At the DFT (PBEsol) level, AgLuFr2Br6 (#225) shows a mean high-frequency relative permittivity of 3.924, a direction-averaged n(0) of 1.981 and a birefringence (ne − no) of 0.000.

According to PET-OMAD-S (machine-learned potential), AlAgMg4 (#97) has a ΔEf of -0.08 eV atom⁻¹.

According to r2SCAN meta-GGA, GeTi3O8 (#10) has a calculated electronic band gap of 2.00 eV.

At the HSE06 hybrid DFT level, Y2HfNbSi2 (P-4m2) shows a calculated electronic band gap of 0.00 eV.

At the HSE06 hybrid DFT level, SnS2 (#58) shows a V/N of 26.6 Å³ per atom.

At the PBEsol+D3(BJ) level, CuBa2O2Cl (#166) shows a calculated electronic band gap of 2.33 eV.

According to r2SCAN meta-GGA, GaAl3P2Sb2 (P-4m2) (+2% uniaxial strain along [001], other dimensions held) (remark: doubtful) has a static dielectric constant ε0 of 11.8.

According to HISS, BaSrAsI (R3m) has a calculated minimum direct energy gap of 2.297 eV, a GH of 16.21 GPa, an isotropic Young's modulus in the Voigt–Reuss–Hill (VRH) scheme of 40.58 GPa, an elastic stiffness c11 of 53.93 GPa, an elastic stiffness c12 of 15.98 GPa and an elastic stiffness c13 of 16.65 GPa.

According to SCAN0, Y2O2Te (#139) (+1.6% uniaxial strain along [100]) has a calculated electronic band gap of 2.47 eV.

According to optB88-vdW, Ga3BN3P (#156) has a V/N of 11.8 Å³ per atom.

According to r2SCAN meta-GGA, GaPdFeMn (#216) (remark: doubtful) has a ΔEf of -0.21 eV atom⁻¹.

According to DFT (PBEsol), thortveitite (Sc2Si2O7) (+2.4% biaxial strain in the (001) plane) has a static dielectric constant ε0 of 11.1.